Ag2Te3(01-15) surface (R-3m, #166); r2SCAN+rVV10; WF: 5.14 eV
RuW(112) surface (P4/mmm, #123); r2SCAN; WF: 4.28 eV
TaTiB2(11-2) surface (P2_1/m, #11); r2SCAN; WF: 3.96 eV
hexagonal NbSi2(22-43) surface; r2SCAN; WF: 4.40 eV; vs measured: NbSi2 (P6222): work function 4.18 eV (298 K)
ZnTi6Mg2(001) surface (I4/mmm, #139); r2SCAN+rVV10; WF: 3.91 eV
W2Na3O7(100) surface (Cmc2_1, #36); PBEsol; WF: 2.40 eV
ScVCoB6 (Pbam), (231) surface, no spin; r2SCAN; WF: 4.54 eV
CaLaCo2H6 (Fm-3m), (110) surface; r2SCAN; WF: 3.19 eV
ordered Mg0.75Hg0.25(110) surface (Pm-3m, #221); r2SCAN; WF: 3.82 eV
Ni2SmB2C(213) surface (I4/mmm, #139), without spin polarization; r2SCAN; WF: 3.54 eV
Cs2Au3 (Immm), (013) surface; r2SCAN+rVV10; WF: 2.08 eV
Fe3Pt (Immm), (015) surface; r2SCAN; WF: 4.32 eV
Nb5Hf(10-13) surface (P-3m1, #164); r2SCAN+rVV10; WF: 4.23 eV
Cu2SrSi(10-17) surface (R-3m, #166); r2SCAN; WF: 3.30 eV
FeMo8Ta(100) surface (P4/m, #83); r2SCAN; WF: 4.14 eV
MoW6(10-10) surface (R-3m, #166); r2SCAN+D4; WF: 4.26 eV
Ti4SiC3(01-15) surface (R-3m, #166); r2SCAN; WF: 3.67 eV
In2NbTi2Ca(001) surface (P4/mmm, #123); r2SCAN; WF: 2.69 eV
FeMnSi2(101) surface (P2_1, #4); r2SCAN; WF: 4.87 eV
FePd (P4/nmm), (001) surface; r2SCAN; WF: 4.65 eV
Ca3WN3 (Cmcm), (001) surface; r2SCAN; WF: 2.65 eV
Cu4BaTlSe4(010) surface (Cmmm, #65); r2SCAN; WF: 2.62 eV
TaCrN2(10-14) surface (P6_3/mmc, #194); PBEsol; WF: 3.99 eV
Ni2SbTe2(0001) surface (P6_3/mmc, #194), without spin polarization; r2SCAN+rVV10; WF: 4.87 eV
MoNb2Se(001) surface (P4/nmm, #129); r2SCAN; WF: 3.96 eV
TiYSi(001) surface (P4/nmm, #129); r2SCAN+rVV10; WF: 2.93 eV
InRh3Ca2(10-10) surface (P6_3/mmc, #194); r2SCAN; WF: 3.13 eV
Li4ZnGa2 (Cmcm), (041) surface; r2SCAN; WF: 2.82 eV
U2Cr2C3 (C2/m), (001) surface, no spin; PBEsol; WF: 3.73 eV
BaMgBi2 (I4/mmm), (105) surface; r2SCAN+rVV10; WF: 3.44 eV
Ni3FeB2(130) surface (Fmm2, #42); r2SCAN; WF: 5.02 eV
HfGaSb (Fdd2), (100) surface; r2SCAN+rVV10; WF: 4.10 eV